r²SCAN gives the Co-Pd-Ga-Al compound Co4PdGa2Al3 [P4/mmm] a density of 7.72 g/cm3, an E_hull (compound itself excluded from the hull) of 29 meV per atom, a cohesion energy of 4.41 eV per atom and a total DOS at the Fermi energy of 0.32 per eV per atom.

r²SCAN+U predicts that W2Sb4O13 [P1] has a density of 6.91 g/cm3 and an E_hull (compound itself excluded from the hull) of 82 meV per atom.

r²SCAN gives YOBr [Pmmn] a density of 4.15 g/cm3 and a cohesion energy of 5.93 eV per atom.

r²SCAN predicts that orthorhombic YF3 [Pnma] has a density of 5.06 g/cm3, an E_hull (compound itself excluded from the hull) of -1051 meV per atom and a cohesion energy of 6.18 eV per atom. When it is measured, the density is 5.07 g/cm³ and the cohesive energy is 6.14 eV per atom (heats of formation).

r²SCAN predicts that Fe7Ni16B6 [F-43m] has a density of 8.13 g/cm3, a cohesion energy of 5.13 eV per atom and a total DOS at the Fermi energy of 0.741 per eV per atom.

r²SCAN+rVV10 gives distorted antiperovskite Ca3AsN a density of 3.30 g/cm3, an E_hull (compound itself excluded from the hull) of -139 meV per atom and a cohesion energy of 4.24 eV per atom.

r²SCAN gives the Pd-Au-Al compound Pd2AuAl [P4/nmm] a density of 11.98 g/cm3, an E_hull (compound itself excluded from the hull) of 16 meV per atom, a cohesion energy of 4.42 eV per atom and a total DOS at the Fermi energy of 0.31 per eV per atom.

revTPSS gives Y5Si3 (yttrium silicide) [P63/mcm] a density of 4.52 g/cm3 and a total DOS at the Fermi energy of 0.56 per eV per atom. Measurements on it find a density of 4.5 g/cm³ (D8_8).

r²SCAN gives YLi3B2N4 [P-3m1] a density of 2.80 g/cm3, an E_hull (compound itself excluded from the hull) of 66 meV per atom and a cohesion energy of 5.22 eV per atom.

r²SCAN predicts that Al3Na4HSi3O14 [Cc] has a density of 2.34 g/cm3, an E_hull (compound itself excluded from the hull) of 31 meV per atom and a cohesion energy of 5.50 eV per atom.

r²SCAN+rVV10 gives CaPb2S3 (calcium lead sulfide) [C2/m] a density of 6.05 g/cm3, an E_hull (compound itself excluded from the hull) of 16 meV per atom and a cohesion energy of 4.20 eV per atom.

r²SCAN predicts that SrHf7O15 [P-1] has a density of 9.47 g/cm3, an E_hull (compound itself excluded from the hull) of 73 meV per atom and a cohesion energy of 7.56 eV per atom.

r²SCAN predicts that Lu2TaSnC2 (lutetium tantalum tin carbide) [P63/mmc] has a density of 11.36 g/cm3, an E_hull (compound itself excluded from the hull) of -36 meV per atom, a cohesion energy of 6.62 eV per atom and a total DOS at the Fermi energy of 0.18 per eV per atom.

r²SCAN+rVV10 gives Pt4Br7F9 [P1] a density of 6.42 g/cm3, an E_hull (compound itself excluded from the hull) of 35 meV per atom and a cohesion energy of 3.08 eV per atom.

GGA-PBEsol predicts that MgB2C2 [Cmce] has a density of 2.45 g/cm3 and an E_hull (compound itself excluded from the hull) of -52 meV per atom.

r²SCAN predicts that NdCo4B (neodymium cobalt boride) [P6/mmm] has a density of 8.47 g/cm3, an E_hull (compound itself excluded from the hull) of 77 meV per atom and a total DOS at the Fermi energy of 0.52 per eV per atom.